DFT results

- orthorhombic Mg₃TaNb₂Pt₆ in Cmmm: MS-PBEl density of states within about 0.4 eV of the Fermi level 0.398 states/eV per atom, energy of mixing from MgTaPt2 and MgNbPt2 in the P4/mmm structure -1.707 meV/atom
- cubic Sc₆AlSnC₂ in Fm3̄m: rSCAN density of states within about 0.4 eV of the Fermi level 0.332 states/eV per atom
- tetragonal Nb₂Co₅Rh in I4/mmm: DFT (PBEsol) density of states within about 0.4 eV of the Fermi level 1.018 states/eV per atom, shear modulus (Hill average) 147.9 GPa, Young's modulus (Hill average) 374.0 GPa, highest zone-centre vibration of the computed cell 288.1 cm⁻¹, energy of mixing from NbRh3 and NbCo3 in the Pm-3m structure 25.09 meV/atom, Poisson's ratio (Hill average) 0.264
- orthorhombic LaNiMnGe₂ in F222: DFT-LDA density of states within about 0.4 eV of the Fermi level 0.857 states/eV per atom, spin polarisation near the Fermi level -1.97 %, largest spin moment on one atom 2.702 μB
- monoclinic Sc₄Ga₇Si in Cm: DFT (PBEsol) density of states within about 0.4 eV of the Fermi level 0.608 states/eV per atom, highest zone-centre vibration of the computed cell 276.6 cm⁻¹, energy of mixing from ScSi2 and ScGa2 in the Cmcm structure 27.34 meV/atom
- hexagonal Ni₆SnSb in P6̄m2: HSE12 density of states within about 0.4 eV of the Fermi level 0.342 states/eV per atom, shear modulus (Hill average) 73.40 GPa, Young's modulus (Hill average) 195.1 GPa, highest zone-centre vibration of the computed cell 261.9 cm⁻¹, energy of mixing from Ni3Sn and Ni3Sb in the P63/mmc structure -3.143 meV/atom, Poisson's ratio (Hill average) 0.329
- trigonal Nb₅TiCN₅ in P3m1: HSE06 hybrid DFT density of states within about 0.4 eV of the Fermi level 0.322 states/eV per atom
- orthorhombic Y₂HfZrSb₂ in Immm: r2SCAN meta-GGA density of states within about 0.4 eV of the Fermi level 0.904 states/eV per atom, highest zone-centre vibration of the computed cell 211.1 cm⁻¹, energy of mixing from YZrSb and YHfSb in the I4/mmm structure -0.093 meV/atom
- Cu3Se2 in R32: r²SCAN+SOC density of states within about 0.4 eV of the Fermi level 0.665 states/eV per atom
- orthorhombic Rh₅Sn in Cmmm: r2SCAN meta-GGA density of states within about 0.4 eV of the Fermi level 1.133 states/eV per atom
- orthorhombic Zr₃NiO in Cmcm: DFT (PBEsol) density of states within about 0.4 eV of the Fermi level 0.685 states/eV per atom
- rhombohedral ScCuAu₃Sn in R3m: GAM density of states within about 0.4 eV of the Fermi level 0.664 states/eV per atom
- tetragonal Mg₃PtPd₂ in P4/mmm: DFT (PBEsol) density of states within about 0.4 eV of the Fermi level 0.258 states/eV per atom
- tetragonal MgCuCd₂Se₄ in I4̄2m: DFT-LDA density of states within about 0.4 eV of the Fermi level 0.586 states/eV per atom
- orthorhombic TaW₂Ti in Imm2: HSEsol density of states within about 0.4 eV of the Fermi level 0.700 states/eV per atom
- monoclinic BaSrPd₂Ag in C2: AM05 density of states within about 0.4 eV of the Fermi level 0.398 states/eV per atom, energy of mixing from Sr2Pd2Ag and Ba2Pd2Ag in the Immm structure 5.351 meV/atom
- rhombohedral Ni₅AuSn₆ in R3̄, at 4 GPa: r2SCAN meta-GGA density of states within about 0.4 eV of the Fermi level 0.436 states/eV per atom
- trigonal Ti₃Se₅S in P31m: HSE06+D3(BJ) density of states within about 0.4 eV of the Fermi level 0.164 states/eV per atom, shear modulus (Hill average) 36.78 GPa, Young's modulus (Hill average) 87.36 GPa, highest zone-centre vibration of the computed cell 366.2 cm⁻¹, energy of mixing from TiSe2 and TiS2 in the P-3m1 structure 1.687 meV/atom, Poisson's ratio (Hill average) 0.188
- P-Ti₃AlC: DFT (PBEsol) density of states within about 0.4 eV of the Fermi level 0.655 states/eV per atom
- Mo3C2P in R32: r2SCAN meta-GGA density of states within about 0.4 eV of the Fermi level 0.282 states/eV per atom, shear modulus (Hill average) 184.0 GPa, Young's modulus (Hill average) 456.9 GPa, highest zone-centre vibration of the computed cell 542.3 cm⁻¹, energy of mixing from MoP and MoC in the P-6m2 structure 207.1 meV/atom, Poisson's ratio (Hill average) 0.242
- trigonal Pt₅Se₆Te₄ in P3m1: vdW-DF3-opt2 density of states within about 0.4 eV of the Fermi level 0.346 states/eV per atom
- Y2ZrP3 in Fmmm: r²SCAN+SOC density of states within about 0.4 eV of the Fermi level 0.267 states/eV per atom
- monoclinic Sr₄MnPdO₆ in C2/m: optB86b-vdW density of states within about 0.4 eV of the Fermi level 0.161 states/eV per atom, spin polarisation near the Fermi level -21.50 %, largest spin moment on one atom 3.137 μB
- monoclinic Mg₆Hf₂ZrIn₃ in C2/m, at 8 GPa: SCAN+rVV10 density of states within about 0.4 eV of the Fermi level 0.401 states/eV per atom